## rutile germanium dioxide, silver interstitial migration, path: the lowest for long-range travel along one line, charge +1
HSE results
remark: a rival form or path lies close; not checked against measurements
migration volume ΔV_m = ∂E_m/∂P: 1.3 Å^3
strain derivative of the migration barrier for biaxial strain in the (001) plane (tensile positive): -36 meV/%
minimum strain derivative of the migration barrier over orientations, uniaxial stress along [100] (tensile strain positive): -56 meV/%
highest change in migration barrier per unit tensile strain over all orientations, uniaxial stress along [100]: 36 meV/%

## Au (gold), carbon interstitial migration, path: the lowest for long-range travel
GGA-PBEsol results
remark: this method missed its lab check
migration volume ΔV_m = ∂E_m/∂P: -0.6 Å^3
lowest slope of migration energy vs. tensile biaxial strain in the (111) plane among hop orientations: -84 meV/%
strain derivative of the migration barrier for biaxial strain in the (111) plane (tensile positive), maximum over orientations: 33 meV/%
change in migration barrier per unit tensile strain, uniaxial stress along [100]: 0 meV/%

## c-boron nitride, cobalt interstitial migration, path: the lowest for long-range travel, charge +1
r²SCAN results
remark: a rival form or path lies close; not checked against measurements
migration volume ΔV_m = ∂E_m/∂P: 1.4 Å^3
lowest slope of migration energy vs. tensile biaxial strain in the (001) plane among hop orientations: -76 meV/%
strain derivative of the migration barrier for biaxial strain in the (001) plane (tensile positive), maximum over orientations: -15 meV/%
minimum strain derivative of the migration barrier over orientations, uniaxial stress along [110] (tensile strain positive): -173 meV/%
highest change in migration barrier per unit tensile strain over all orientations, uniaxial stress along [110]: 158 meV/%

## GaAs (gallium arsenide), bromine interstitial migration, path: the lowest for long-range travel, charge +1
HSE results
remark: the same calculation in r2SCAN missed its lab check
migration volume ΔV_m = ∂E_m/∂P: 5.0 Å^3
lowest slope of migration energy vs. tensile biaxial strain in the (001) plane among hop orientations: -71 meV/%
strain derivative of the migration barrier for biaxial strain in the (001) plane (tensile positive), maximum over orientations: 65 meV/%
minimum strain derivative of the migration barrier over orientations, uniaxial stress along [110] (tensile strain positive): -36 meV/%
highest change in migration barrier per unit tensile strain over all orientations, uniaxial stress along [110]: 34 meV/%